DFT results

When an In atom (neighbours O at 2.10, 2.18, 2.21 and 2.21 Å; nearest metal In at 3.06 Å; 1.88 Å from the defect) with the most spin in its sphere at an O vacancy holding one H (charge 0; as H on metal; the missing O was bonded to 3 In; nearest metals In at 1.9 Å, In at 2.1 Å, In at 2.5 Å, Zn at 2.6 Å and In at 3.6 Å) in amorphous 3:1:1 indium-gallium-zinc oxide is calculated with HSE06 on r2SCAN geometries (remark: a learned potential made the glass; this form is never the stable one in HSE06), the local s spin magnetization inside the PAW sphere is 0.096 electrons, the n_p↑ − n_p↓ within the atomic PAW sphere is 0.080 electrons and the local d spin magnetization in the PAW sphere is 0.007 electrons.
When an In atom (neighbours O at 2.15, 2.17, 2.18, 2.20, 2.22 and 2.25 Å; nearest metal Zn at 2.98 Å; 4.58 Å from the defect) at interstitial H (charge 0; as H on metal; nearest metals Zn at 1.8 Å, Ga at 2.6 Å, Zn at 2.8 Å, In at 2.8 Å and In at 3.1 Å) in amorphous 4:2:3 indium-gallium-zinc oxide is calculated with LAK on r2SCAN geometries (remark: a learned potential made the glass; the structure isn't a minimum in HSE06; this form is never the stable one in HSE06), the local s spin magnetization inside the PAW sphere is 0.002 electrons, the n_p↑ − n_p↓ within the atomic PAW sphere is 0.004 electrons and the local d spin magnetization in the PAW sphere is 0.002 electrons.
When an O atom (neighbours Zn at 1.93 Å (which has 4 O), Zn at 2.00 Å (4 O), In at 2.15 Å (6 O), In at 2.37 Å (6 O); H at 2.27 Å; 2.28 Å from the defect) at interstitial H (charge 0; as H on metal; nearest metals Zn at 1.7 Å, Ga at 2.5 Å, In at 2.8 Å, Ga at 2.9 Å and In at 2.9 Å) in amorphous 3:2:1 indium-gallium-zinc oxide is calculated with LAK on r2SCAN geometries (remark: a learned potential made the glass; this form is never the stable one in HSE06), the local s spin magnetization inside the PAW sphere is 0.008 electrons and the n_p↑ − n_p↓ within the atomic PAW sphere is 0.222 electrons.
When a Ga atom (neighbours O at 1.88, 1.89, 1.90 and 2.10 Å; nearest metal Ga at 2.74 Å; 1.93 Å from the defect) with the most spin in its sphere at an O vacancy (charge +1; the missing O was bonded to 3 Ga and 1 Zn; nearest metals Ga at 1.6 Å, Ga at 1.9 Å, Zn at 2.6 Å, Ga at 2.8 Å and Ga at 3.6 Å) in amorphous Ga-Zn oxide (Ga:Zn = 5:1) is calculated with LAK on r2SCAN geometries (remark: a learned potential made the glass; this form is never the stable one in HSE06), the local s spin magnetization inside the PAW sphere is 0.054 electrons, the n_p↑ − n_p↓ within the atomic PAW sphere is 0.078 electrons and the local d spin magnetization in the PAW sphere is 0.014 electrons.
When an In atom (neighbours O at 2.08, 2.09, 2.17, 2.18 and 2.23 Å; nearest metal Ga at 2.96 Å; 4.73 Å from the defect) at an O vacancy holding one H (charge 0; as H on metal; the missing O was bonded to 3 In and 1 Ga; nearest metals In at 1.9 Å, Zn at 2.1 Å, In at 2.3 Å, Ga at 3.0 Å and Ga at 3.5 Å) in low-density amorphous structure of InGaZnO4 at 5.53 grams per cubic centimetre is calculated with DFT (r2SCAN) (remark: a learned potential made the glass; this form is never the stable one in HSE06), the local s spin magnetization inside the PAW sphere is 0.004 electrons, the n_p↑ − n_p↓ within the atomic PAW sphere is 0.001 electrons and the local d spin magnetization in the PAW sphere is 0.001 electrons.
We ran HSE06 on r2SCAN geometries on an In atom (neighbours O at 2.08, 2.08, 2.17, 2.22 and 2.29 Å; H at 2.38 Å; nearest metal Ga at 3.06 Å; 2.38 Å from the defect) at an O vacancy holding two H (charge +1; as H2; the missing O was bonded to 1 In and 2 Ga; nearest metals Ga at 1.9 Å, Ga at 2.2 Å, In at 2.4 Å, Ga at 3.3 Å and Ga at 3.6 Å) in amorphous InGaO_x (In/Ga = 1/5) (remark: a learned potential made the glass; this form is never the stable one in HSE06) and found that its local s spin magnetization inside the PAW sphere is 0.008 electrons, its n_p↑ − n_p↓ within the atomic PAW sphere is 0.010 electrons and its local d spin magnetization in the PAW sphere is 0.006 electrons.
When a Zn atom (neighbours O at 1.93, 1.97 and 2.01 Å; nearest metal Zn at 2.93 Å; 1.97 Å from the defect) at an O vacancy (charge +1; the missing O was bonded to 2 Ga and 1 Zn; nearest metals Ga at 1.6 Å, Zn at 2.0 Å, Ga at 2.9 Å, Zn at 3.0 Å and Ga at 3.4 Å) in amorphous Ga-Zn oxide (Ga:Zn = 1:5) is calculated with HSE06 on r2SCAN geometries (remark: a learned potential made the glass; this form is never the stable one in HSE06), the local s spin magnetization inside the PAW sphere is 0.013 electrons, the n_p↑ − n_p↓ within the atomic PAW sphere is 0.023 electrons and the local d spin magnetization in the PAW sphere is 0.012 electrons.
We ran DFT (r2SCAN) on an O atom (neighbours Ga at 1.85 Å (which has 4 O), Ga at 1.89 Å (3 O), Ga at 2.02 Å (5 O); 3.1 Å from the defect) at an O vacancy (charge +1; the missing O was bonded to 3 Ga; nearest metals Ga at 1.9 Å, Ga at 2.0 Å, Ga at 2.2 Å, Ga at 3.1 Å and Ga at 3.3 Å) in amorphous Ga2O3 (remark: a learned potential made the glass; this form is never the stable one in HSE06) and found that its local s spin magnetization inside the PAW sphere is 0.006 electrons and its n_p↑ − n_p↓ within the atomic PAW sphere is 0.045 electrons.
When an In atom (neighbours O at 2.07, 2.15, 2.19, 2.20, 2.32 and 2.45 Å; nearest metal Ga at 3.00 Å; 4.17 Å from the defect) at an O vacancy (charge +1; the missing O was bonded to 1 In and 3 Ga; nearest metals Ga at 2.1 Å, In at 2.1 Å, Ga at 2.2 Å, Ga at 2.4 Å and Ga at 3.2 Å) in amorphous InGaO_x (In/Ga = 1/2) is calculated with HSE06 on r2SCAN geometries (remark: a learned potential made the glass; it may ionize in a larger cell; this form is never the stable one in HSE06), the local s spin magnetization inside the PAW sphere is 0.003 electrons, the n_p↑ − n_p↓ within the atomic PAW sphere is 0.001 electrons and the local d spin magnetization in the PAW sphere is 0.000 electrons.
When a Zn atom (neighbours O at 1.85, 1.91 and 2.02 Å; H at 1.76 Å; nearest metal Zn at 2.85 Å; 1.76 Å from the defect) at interstitial H (charge 0; as H on metal; nearest metals Zn at 1.8 Å, Zn at 1.8 Å, Ga at 2.4 Å, Ga at 2.7 Å and Zn at 3.0 Å) in amorphous 1:3:6 indium-gallium-zinc oxide is calculated with HSE06 on r2SCAN geometries (remark: a learned potential made the glass; the structure isn't a minimum in HSE06; this form is never the stable one in HSE06), the local s spin magnetization inside the PAW sphere is -0.011 electrons, the n_p↑ − n_p↓ within the atomic PAW sphere is 0.016 electrons and the local d spin magnetization in the PAW sphere is 0.052 electrons.
When an O atom (neighbours Zn at 1.91 Å (which has 3 O), Zn at 1.99 Å (4 O), Zn at 2.14 Å (5 O), In at 2.24 Å (4 O); 3.3 Å from the defect) at an O vacancy holding one H (charge 0; as H on metal; the missing O was bonded to 1 In and 2 Zn; nearest metals Zn at 1.8 Å, Zn at 2.0 Å, In at 2.1 Å, In at 3.2 Å and Zn at 3.3 Å) in amorphous InZnO_x (In/Zn = 1/2) is calculated with DFT (r2SCAN) (remark: a learned potential made the glass; it may ionize in a larger cell; this form is never the stable one in HSE06), the local s spin magnetization inside the PAW sphere is 0.010 electrons and the n_p↑ − n_p↓ within the atomic PAW sphere is 0.037 electrons.
When an O atom (neighbours Ga at 1.83 Å (which has 3 O), In at 2.16 Å (5 O), In at 2.21 Å (6 O); 2.78 Å from the defect) at an O vacancy (charge +1; the missing O was bonded to 1 In, 1 Ga and 1 Zn; nearest metals Ga at 1.9 Å, In at 2.1 Å, Zn at 2.1 Å, Zn at 3.4 Å and Ga at 3.5 Å) in amorphous 1:2:1 indium-gallium-zinc oxide is calculated with DFT (r2SCAN) (remark: a learned potential made the glass; this form is never the stable one in HSE06), the local s spin magnetization inside the PAW sphere is 0.007 electrons and the n_p↑ − n_p↓ within the atomic PAW sphere is 0.093 electrons.